DFT results

inverse spinel MgGa₂O₄ (Imma), at 600 K
functional: r²SCAN
third- to second-order force ratio F_3/F_2 in percent at classical thermal displacements: 22
percentage of the inverse lifetime of heat-carrying phonons due to four-phonon collisions: 6
percentage of κ_lat carried by phonon coherences: 5

YAu2Si2 (I4/mmm)
functional: r²SCAN
superconducting critical temperature T_c at μ* = 0.10: 0.41 K
superconducting critical temperature T_c at μ* = 0.16: 0.00 K